otherwise clean Si(001)-2×1, band of the Ge-H stretch of GeH bonded to three Si (one mode per cell) at the reacting site before the step H* + H* → H2(g) (at neighbouring atoms of two dimers in one row (Si-H and Ge-H)), 2.4 nm² cell
functional: DFT-PBEsol
remark: not checked against measurements
out-of-plane IR intensity per cell: 18 km/mol

amorphous SiO2 surface model (OH coverage = 4.1 nm⁻²), band of the rock of CH3 bonded to Si (mixed with the antisymmetric Si-C stretch of CH3 bonded to Si; the 2nd highest in wavenumber of 3 such; 2 modes per cell) at the reacting site after the step O-H* + SiMe3Cl → O-SiMe3* + HCl, 1.5 nm² surface cell
functional: DFT-PBEsol
remark: not checked against measurements; one small patch, and a learned potential made the glass; the product may have lower forms; rough, from few k-points
integrated IR absorption intensity per cell, summed over both in-plane polarisations: 51 km/mol